First-principles data

We ran r2SCAN on zirconium iridium hydride (ZrIr₂H₇) (C2) and found that its ρ_calc is 7.88 g/cm^3, its formation energy with respect to competing phases is 93 meV per atom and its cohesive energy is 3.82 eV/atom.

We ran r2SCAN+rVV10 on Rb2AgIrBr6 (P-3m1) and found that its ρ_calc is 5.07 g/cm^3, its formation energy with respect to competing phases is 14 meV per atom and its cohesive energy is 3.17 eV/atom.

When LaBeSi (I41md) is calculated with r2SCAN, the ρ_calc is 4.77 g/cm^3, the cohesive energy is 4.70 eV/atom and the electronic density of states at the Fermi level N(EF) is 0.43 per eV per atom.

When calcite-type FeBO3 (R-3c) is calculated with PBE, the ρ_calc is 4.15 g/cm^3, the formation energy with respect to competing phases is 48 meV per atom and the cohesive energy is 5.88 eV/atom. Experimentally, FeBO3 (R-3c) has a density of 4.28 g/cm³ (trigonal, 298 K, X-ray density).

When erbium niobium boride (Er₃Nb₂B₁₀) (P6/mmm) (non-spin-polarized) is calculated with PBE, the ρ_calc is 8.31 g/cm^3 and the electronic density of states at the Fermi level N(EF) is 0.18 per eV per atom.

When potassium manganese oxide (KMnO₂) (Pmmn) is calculated with r2SCAN+U+rVV10, the ρ_calc is 4.04 g/cm^3 and the formation energy with respect to competing phases is -84 meV per atom.

When K3NiF6 (C2/m) is calculated with r2SCAN+U, the ρ_calc is 3.00 g/cm^3.

We ran r2SCAN+D4 on NH4HPCl3 (P21) and found that its ρ_calc is 1.65 g/cm^3 and its formation energy with respect to competing phases is 36 meV per atom.